compound, symmetry, case, method, remark, CBM depth below vacuum [eV]
(010) monoclinic Al2Ga3N2Sb3 surface, No. 8, film thickness 7.7 Å, HSE06 hybrid DFT, -, 3.6
rhombohedral YHBrI, No. 160, "ultrathin sheet, 1-layer", HSEsol, doubtful, 2.6